| formula | symmetry | case | expt. | method | electron band mass [m0] |
|---|---|---|---|---|---|
| tetragonal ordered Cd0.5Zn0.5S | #115 | at p = 2 GPa | - | DFT-LDA | 0.14 |
| ZnO | F-43m | - | ZnO (phase not stated): electron mass 0.27 m_e (4 K) | rSCAN | 0.18 |
| delafossite CuGaO2 | R-3m | +2.4% uniaxial strain along [0001] | - | DFT-LDA | 0.44 |
| tetragonal ordered In0.5Al0.5P | #115 | - | - | PBE+D3(BJ) | 0.31 |